Crystal	Symmetry	Method	Result
LaCoIrO6	P312	r2SCAN+U	conduction-band effective mass parallel to the ab plane 9.3 m₀; electron mass parallel to the c-axis 6.3 m₀
intermetallic Sc$_2$Co$_2$Sn	Immm	r²SCAN	number of electrons in occupied 5p states per Sn atom 3.3; band center ε_5p − E$_F$ of occupied Sn states -3.10 eV
In5S8	F-43m	r²SCAN	average QTAIM atomic volume of In 16.0 Å3; average QTAIM atomic volume of S 28.8 Å3
C8H10BrN3O2	Cc	r2SCAN+rVV10	C11 41.2 GPa; C12 18.0 GPa; C13 10.1 GPa; C22 66.6 GPa; C23 8.8 GPa; C33 21.0 GPa
strontium rhodium iridium silicide SrRhIrSi$_2$	I$\bar{4}$m2	r²SCAN	C11 263 GPa; C12 102 GPa; C13 54.1 GPa; C33 103 GPa; C44 86.4 GPa; C66 125 GPa
rubidium potassium sodium hydride RbKNaH$_3$	P2$_1$/m	r2SCAN+SOC	SOC-induced valence-band spin splitting 0.00 meV; valence-band spin-splitting coefficient α 0.00 eV Å; energy separation of the spin-split conduction bands 0.00 meV; conduction band spin splitting parameter α$_c$ 0.00 eV Å
magnesium chromium sulfide Mg$_5$CrS$_6$	C2/m	r²SCAN	electron band mass 5.60 m₀
intermetallic Sr$_5$Sn$_3$	I4/mcm	r²SCAN	mean net atomic charge of Sr from Bader analysis 1.29 e; mean net atomic charge of Sn from Bader analysis -2.16 e
intermetallic SrScIn	P6$_3$/mmc	r²SCAN	abs(C$_Q$) for Sc 15.7 MHz; highest nuclear quadrupole resonance frequency of scandium 3.37 MHz; V$_{zz}$(In) 12.3 ×10²¹ V/m²; asymmetry parameter η of the In EFG tensor 0.00; abs(C$_Q$) for In 230 MHz; highest nuclear quadrupole resonance frequency of indium 38.3 MHz
Na$_2$PH	Cmcm	r²SCAN	NN P–H separation 1.44 Å; NN Na–H separation 2.52 Å
BaSrPt	C2/m	r2SCAN+rVV10	ħω_p (intraband, unscreened) 2.47 eV; lowest bulk plasmon energy 6.25 eV; negative of the ratio of the real to the imaginary part of the permittivity at 633 nm 0.51; α$_s$ (opaque sample) 54 %; daylight transmittance of a 10 nm film 60 %; spectral extent of optical hyperbolicity 0.00 eV
P$_2$O$_3$F$_4$	Pcca	r2SCAN+rVV10	DOS effective mass m$_d$* of the conduction band 0.62 m₀; effective conduction band density of states (300 K) 1.2e+19 cm⁻³; E$_{CB2}$ − E$_{CB1}$ 0.78 eV; hole eff. mass 5.6 m₀; density of states effective mass of holes 7.8 m₀; effective DOS N$_v$ (T = 300 K) 5.5e+20 cm⁻³
Bi2CeS6Tl3	C2/m, monoclinic	r2SCAN+rVV10	magnetic moment per atom 0.1 μB/atom
intermetallic Mg$_{14}$InBi	P$\bar{6}$m2	r²SCAN	compression modulus 42 GPa
cesium calcium fluoride Cs$_3$CaF$_7$	Cm	r2SCAN shifted to the HSE06 gap	photon energy hν at the 1 per micron onset of direct absorption 2.91 eV; computed excess of the optical onset over the energy gap 0.03 eV; photon energy hν at the 10 per micron onset of direct absorption 4.67 eV; coefficient of direct absorption for 589 nm light 0.00 per μm; ideal solar conversion efficiency of a 0.5 micron thick PV cell without phonon-assisted absorption 4.9 %
potassium thallium cadmium selenide KTlCdSe$_2$	C2/m	r2SCAN+rVV10	energy separation ΔE to the next valence band 0.55 eV